Si(001)/SiO2 interface (model A, ε = +0.7%) with Si hopping via O-Si⁴⁺-O around site 18 (θ(Si-O-Si) = 144°, 154°) by HSE06 (VASP, on relaxed structures) -> migration energy 2.01 eV
Sb-doped a-Ti0.50Si0.50/Si contact sample 15 (dopant on Si site 4, layer 2, coordination: 1 Ti + 4 Si) by a tunnelling model on HSE06 + spin-orbit coupling -> log10 of the specific contact resistivity in Ω·cm² -9.16
O migration along Si³⁺–GeH2–Si⁴⁺ (GeH2 substituting for O) in model A of the Si(111)/SiO2 interface under +2.0% strain (crossing 22, Si–O–Si angle 141°) by HSE06 (VASP, on relaxed structures, arrangements: 3) -> E_final − E_initial for the jump -0.190 eV
monolayer Re/W(110) surface with adsorbed oxygen by the mean of r2SCAN and BEEF-vdW -> adsorption energy E_ads of O at 1/4 monolayer -3.44 eV, differential O adsorption energy from 1/4 to 1/2 ML -3.18 eV, oxygen adsorption energy for the coverage step from 1/2 to 1 ML -2.67 eV, ΔWF at 1/4 ML coverage 0.23 eV, O–surface stretching frequency at 1/4 ML 497 cm^-1, energy to exchange the top two layers with adsorbed oxygen -0.12 eV per atom
Se for Si in plane 3 (site 1, with 4 Si as neighbours) at a contact of amorphous Ti0.50Si0.50 on Si, sample 14 by r²SCAN (remark: the film changed) -> extra volume due to the impurity atom 20.6 Å3, residual energy following removal of the dopant impurity -0.086 eV, abs(ΔV) remaining after removal of the dopant 4.2 Å3
copper (111) surface with adsorbed O from an O2 exposure of 1000 × 10⁻⁶ Torr·s at 250 K by kinetic Monte Carlo on r2SCAN (VASP) -> O coverage 0.25 ML
oxygen on a monolayer of Co on Rh(111) at -4% strain by r2SCAN (our DFT code, free layers: 2, k points: 16, layers: 4) -> adsorption energy E_ads of O at 1/4 monolayer -2.93 eV
the insertion of CHCl into H3Si-SiH3 by MP2 (Psi4, basis: jun-cc-pV(Q+d)Z) -> triplet energy of the inserting species relative to its singlet 15.35 kJ mol⁻¹
W Σ3(111) with P_W at the tight GB site (2× cell) by PET-MAD (a learned potential) -> mean segregation energy ΔE_seg per point defect -2.44 eV, grain-boundary free volume 0.539 Å
Σ9(221) grain boundary in Ir with O at interstitial site 1 by r2SCAN (VASP, on a learned potential's structure, cutoff ev: 450, mesh ang: 32) -> mean segregation energy ΔE_seg per point defect -0.88 eV, grain boundary energy 0.66 J/m^2
P substituting for Si in plane 2 (site 1, 4 Si neighbors) at the a-Co0.50Si0.50/Si interface, sample 2 by r2SCAN (VASP, relaxed, k points: 4) -> E_seg relative to the bulk -0.84 eV, ΔSBH for electrons -0.300 eV, extra volume due to the impurity atom -1.94 Å3
P_Ge at the a-Ti0.50(Si,Ge)0.50/Si0.5Ge0.5 contact (plane 5, site 3, 3 Ge + 1 Si neighbours, sample 9) by r2SCAN (our DFT code, on VASP's structure) -> E_seg relative to the bulk -0.17 eV, ΔSBH for electrons -0.780 eV
F3Si-OCH2F splitting off CH2O by CCSD(T) at the basis limit -> reaction barrier 1.365 eV, reaction energy -0.007 eV
sample 23 of the junction between amorphous Ti0.50Si0.50 and the underlying Si with one Sn atom in an interstice of the film (site 1, coordination shell of 4 Ti and 5 Si) by r2SCAN (our DFT code, unrelaxed, k points: 2, spin orbit: False) -> E_seg relative to the bulk 0.79 eV, ΔSBH for electrons -0.164 eV
Σ = 3 (111) boundary in molybdenum with S_Mo at the site of large free volume by r²SCAN -> mean segregation energy ΔE_seg per point defect -2.59 eV, grain boundary energy -0.34 J/m^2, grain-boundary free volume 0.942 Å
niobium (110) surface with adsorbed O from an O2 exposure of 1 × 10⁻⁶ Torr·s at 350 K by PET-MAD (a learned potential) -> ΔE_ads for the last O atoms to adsorb -5.87 eV, mean ΔE_ads per adsorbed O atom -5.86 eV